TiSi2 (titanium disilicide) (Fddd), isolated 0.87 nm thick (111) slab, cell setting a shortest and c longest, 14 layers thick, Si termination top and bottom with the cut 0.28 Å above the next Si layer, ordered adsorbed H at 4.4 nm⁻² on the top side only by r2SCAN -> separation of atomic planes 1 and 2 from the top after relaxation 0.366 Å, separation of atomic planes 2 and 3 from the top after relaxation 1.074 Å, separation of atomic planes 3 and 4 from the top after relaxation 0.085 Å
Sc-Al compound ScAl (Pm-3m), isolated 1.86 nm thick (100) slab, atomic layers: 11, termination: Al on both faces by r2SCAN -> separation of atomic planes 1 and 2 from the top after relaxation 1.531 Å, separation of atomic planes 2 and 3 from the top after relaxation 1.709 Å, separation of atomic planes 3 and 4 from the top after relaxation 1.714 Å
Pt-Al compound Pt2Al3 (P-3m1), isolated 1.06 nm thick (01-12) slab, 15-layer slab by r2SCAN -> separation of atomic planes 1 and 2 from the top after relaxation 0.004 Å, separation of atomic planes 2 and 3 from the top after relaxation 0.326 Å, separation of atomic planes 3 and 4 from the top after relaxation 1.733 Å